Calculated properties

crystal & space group & case & theory & result \\
\hline
MnPtAs & F$\bar{4}$3m, #216 & on the lattice of MnPtSb & GGA-PBEsol & near-Fermi-level density of states (DOS, window half-width ≈ 0.2 eV) 0.343 states/eV per atom; mean Fermi velocity ⟨v$_F$⟩ 5.948 10⁵ m/s; spin polarization near E$_F$ 50.32 %; maximum atom-resolved spin moment 3.868 μ_B \\
LiGdOS & P4/nmm & - & MACE-MPA-0 (machine-learned potential) & bulk modulus 73 GPa \\
Ba2ScTaO6 & Pmm2 & - & GGA-PBE & heat of formation -3.16 eV/atom \\
MgGaAlO$_4$ & Imma, #74 & - & PET-OMAD-S (machine-learned potential) & volume per atom 10.0 Å^3/atom \\